Calculated properties

compound, space group, system, method, remark, result
orthorhombic MoFe, "Cmme, No. 67", uniaxial strain ∥ [100]: +2%, GGA-PBEsol, -, "DOS near EF (about ±0.2 eV) 0.768 states/eV per atom; electron spin polarization in an energy window around EF -5.03 %; largest single-site spin moment (m_max) 2.211 μ_B; total energy per atom referenced to zero strain 3.467 meV per atom; uniaxial stress (+ tensile, − compressive) 4.193 GPa"
CeSb, Fm-3m, +1% biaxial strain in the (001) plane, LDA, doubtful, DOS near EF (about ±0.2 eV) 2.397 states/eV per atom; electron spin polarization in an energy window around EF 88.73 %
orthorhombic NaCd, "Pmmn, No. 59", -, WC, -, DOS near EF (about ±0.2 eV) 0.390 states/eV per atom
trigonal HfNbAlC, "P-3m1, No. 164", lattice parameters set to TiNbAlC values, LAK, -, DOS near EF (about ±0.2 eV) 0.308 states/eV per atom
orthorhombic ordered PtGe0.5Si0.5, "Pmma, No. 51", +3% biaxial (001) strain at constant perpendicular cell length, GGA-PBE, -, DOS near EF (about ±0.2 eV) 0.217 states/eV per atom; total energy per atom referenced to zero strain 24.86 meV per atom; average in-plane stress (tensile positive) 8.028 GPa
C54 TiSi2, Fddd, "+2% biaxial strain in the (001) plane, other dimensions held", LDA, -, DOS near EF (about ±0.2 eV) 0.363 states/eV per atom; average in-plane stress (tensile positive) 6.599 GPa
trigonal Hg2F, "P-3m1, No. 164", -, LDA (VWN), -, DOS near EF (about ±0.2 eV) 0.253 states/eV per atom; mean Fermi speed 9.965 10⁵ m/s
rhombohedral Hf3Zr2CN4, "R3m, No. 160", -, WC, doubtful, DOS near EF (about ±0.2 eV) 0.318 states/eV per atom
B2 MgAg, Pm-3m, at 12 GPa, PBE+D3(BJ), -, DOS near EF (about ±0.2 eV) 0.255 states/eV per atom; mean Fermi speed 13.06 10⁵ m/s; direction-averaged Drude plasma frequency 8.932 eV; direction-averaged ρλ 8.474 10⁻¹⁶ Ω m²
Fe2C, Pnnm, -, r²SCAN, -, DOS near EF (about ±0.2 eV) 0.597 states/eV per atom; electron spin polarization in an energy window around EF -62.47 %; largest single-site spin moment (m_max) 2.003 μ_B
trigonal V2NbN3, "P-3m1, No. 164", -, GGA-PBEsol, -, DOS near EF (about ±0.2 eV) 0.716 states/eV per atom
W2MoGeSi5, Cm, -3% uniaxial strain along [010], GGA-PBEsol, -, DOS near EF (about ±0.2 eV) 0.114 states/eV per atom
rhombohedral Li4Au2GePb, "R3m, No. 160", -, GGA-PBEsol, -, DOS near EF (about ±0.2 eV) 0.246 states/eV per atom
rhombohedral ordered Ba0.5Sr0.5O, "R-3m, No. 166", -, PBE+D3(BJ), -, DOS near EF (about ±0.2 eV) 0.727 states/eV per atom; mean Fermi speed 1.770 10⁵ m/s
WSi2, P6/mmm, -, WC, -, DOS near EF (about ±0.2 eV) 0.429 states/eV per atom; mean Fermi speed 7.931 10⁵ m/s; total energy with respect to the P6222 structure 614.5 meV per atom
orthorhombic Ag3Cu3Sn2, "Pmm2, No. 25", (100)-plane biaxial strain: +1.5%, GGA-PBEsol, -, DOS near EF (about ±0.2 eV) 0.283 states/eV per atom; average in-plane stress (tensile positive) 1.856 GPa